crystal  system  functional  remark  result
Si(100)-(2×1):Cl with one Cl per dimer Si atom  one impact of a neutral 15 eV Ar atom, incident along the normal, aimed at a point 0.1 Å from the highest atom, which is Cl, on a line that passes 0.10 Å from Cl 1.9 Å above the top and 0.67 Å from Si at the top, slab at 0 K, depths below the host's highest atom, negative above it  r2SCAN molecular dynamics  one trajectory, not a mean  projectile depth after 103.6 fs -4.04 Å; projectile depth after 145.6 fs -4.56 Å
pristine Pt(111)  one impact of a neutral 6.8 eV Xe atom, projectile launched 30° from the normal, aimed to miss one top-layer platinum atom by 1.24 Å and another by 1.32 Å, 0 K substrate, depths taken from the highest host atom, negative above it  r2SCAN molecular dynamics  one trajectory, not a mean  projectile depth after 1.3 fs -4.32 Å; projectile depth after 24 fs -3.69 Å; projectile depth after 44.4 fs -3.13 Å; projectile depth after 64.9 fs -2.57 Å; projectile depth after 87.6 fs -2.05 Å; projectile depth after 93 fs -1.99 Å
pristine W(100)  one impact of a neutral 25 eV He atom, normally incident, aimed 0.81 Å from a top-layer W atom and 1.67 Å from one 1.5 Å deep, substrate temperature 0 K, depths relative to the highest substrate atom, negative above it  r2SCAN molecular dynamics  one trajectory, not a mean  projectile depth after 0.4 fs -3.42 Å; projectile depth after 2.2 fs -2.77 Å; projectile depth after 4.1 fs -2.12 Å; projectile depth after 6 fs -1.47 Å; projectile depth after 8 fs -0.84 Å; projectile depth after 10.5 fs -0.42 Å